Computed values

According to r²SCAN+U+V, AgFeCl3 (Cc, monoclinic) (element: Fe) has an average U value from linear response theory with r²SCAN of 5.57 eV and a mean extended Hubbard parameter V for metal–ligand pairs (r2SCAN, linear response) of 0.23 eV.
According to r²SCAN+U+V, Rb2NaCrF6 (Fm-3m) (element: Cr) has an average U value from linear response theory with r²SCAN of 5.24 eV and a mean extended Hubbard parameter V for metal–ligand pairs (r2SCAN, linear response) of 2.28 eV.
According to r²SCAN+U+V, NiMnF4 (P2/c, monoclinic) (element: Ni) has an average U value from linear response theory with r²SCAN of 6.12 eV and a mean extended Hubbard parameter V for metal–ligand pairs (r2SCAN, linear response) of 0.97 eV.
At the r²SCAN+U+V level, NaTiF4 (P21/c) (element: Ti) shows an average U value from linear response theory with r²SCAN of 4.72 eV and a mean extended Hubbard parameter V for metal–ligand pairs (r2SCAN, linear response) of 1.51 eV.
At the r²SCAN+U+V level, CsFe2OCl5 (P4/mmm, tetragonal) (element: Fe) shows an average U value from linear response theory with r²SCAN of 5.14 eV and a mean extended Hubbard parameter V for metal–ligand pairs (r2SCAN, linear response) of 0.56 eV.
At the r²SCAN+U+V level, Ni2FeOF5 (P-421m, tetragonal) (element: Fe) shows an average U value from linear response theory with r²SCAN of 4.92 eV and a mean extended Hubbard parameter V for metal–ligand pairs (r2SCAN, linear response) of 0.82 eV.
At the r²SCAN+U+V level, CuNiF4 (I41md, tetragonal) (element: Cu) shows an average U value from linear response theory with r²SCAN of 6.35 eV and a mean extended Hubbard parameter V for metal–ligand pairs (r2SCAN, linear response) of 0.88 eV.
At the r²SCAN+U+V level, Co2Ga2S5 (C2, monoclinic) (element: Co) shows an average U value from linear response theory with r²SCAN of 6.27 eV and a mean extended Hubbard parameter V for metal–ligand pairs (r2SCAN, linear response) of 0.52 eV.
According to r²SCAN+U+V, FeS2O6F2 (P-1, triclinic) (element: Fe) has an average U value from linear response theory with r²SCAN of 7.43 eV and a mean extended Hubbard parameter V for metal–ligand pairs (r2SCAN, linear response) of 1.33 eV.
At the r²SCAN+U+V level, CsFeF4 (P4/mmm, tetragonal) (element: Fe) shows an average U value from linear response theory with r²SCAN of 4.41 eV and a mean extended Hubbard parameter V for metal–ligand pairs (r2SCAN, linear response) of 1.23 eV.
According to r²SCAN+U+V, Mn4AsCl5 (P2/m, monoclinic) (element: Mn) has an average U value from linear response theory with r²SCAN of 4.49 eV and a mean extended Hubbard parameter V for metal–ligand pairs (r2SCAN, linear response) of 0.04 eV.
According to r²SCAN+U+V, Cu2Ni2MnF10 (P21/c, monoclinic) (element: Cu) has an average U value from linear response theory with r²SCAN of 6.49 eV and a mean extended Hubbard parameter V for metal–ligand pairs (r2SCAN, linear response) of 0.91 eV.